{"formula": "HfO2/SiO2 on a (110)-oriented silicon substrate", "case": "Hf atom (bonded to 5 O at 2.00 to 2.18 Å and 1 H at 2.04 Å; bonded to the added H; 4.0 Å into the amorphous HfO2 from the SiO2/HfO2 interface nearest the channel's lower face) at interstitial H (charge -1; 3.7 Å into the amorphous HfO2 from the SiO2/HfO2 interface nearest the channel's lower face) in a stack", "xc": "r2SCAN ΔSCF on HSE06 geometries", "remark": "atoms' shifts narrowly missed their lab check; one small model of the interface; includes a wider rearrangement of the stack; without the defect, a final state kept from drawing electrons into an empty level; a final state kept from drawing electrons into an empty level; the frozen core made Hf's shifts 21% too large in test molecules", "core-level Hf 4f binding-energy shift (relative to the same atom without the defect) [eV]": 0.11}